Computed values

We ran r²SCAN+D3(BJ) on a Bi_S center (site 2 of 6) in Mg3Cd4S6Se [Cm] (substitution level 1/12) and found that its total magnetic moment per cell is 1 Bohr magnetons and its largest on-site spin moment is 0.338 Bohr magnetons. When Mo substituting for Te (4-fold site) in Ga2Te5 [I4/m] (1 in 20) is calculated with TM, the total magnetic moment per cell is 4 Bohr magnetons and the largest on-site spin moment is 3.107 Bohr magnetons. When a S_F center (site 3 of 3) in BaSn2F5I [Pmma] (substitution level 1/20) is calculated with HSE06 hybrid DFT (remark: doubtful), the total magnetic moment per cell is 1 Bohr magnetons. We ran r2SCAN meta-GGA on a Sc_Ca center in CaFeO2Cl [C2/m] (substitution level 1/6) (remark: not the ground state) and found that its total magnetic moment per cell is 29 Bohr magnetons and its largest on-site spin moment is 3.904 Bohr magnetons.